Computed values

formula & symmetry & case & theory & formation energy in the +2 charge state with the Fermi level at the valence band maximum [eV] & formation energy in the +1 charge state with the Fermi level at the valence band maximum [eV] & formation energy in the 0 charge state with the Fermi level at the valence band maximum [eV] & formation energy in the -1 charge state with the Fermi level at the valence band maximum [eV] & formation energy in the -2 charge state with the Fermi level at the valence band maximum [eV] \\
\hline
GeS2 & P42/nmc & S on Ge's site, in the growth that favours it most & r2SCAN+rVV10 with HSE06 band edges & 1.67 & 1.71 & 2.44 & 3.74 & 5.40 \\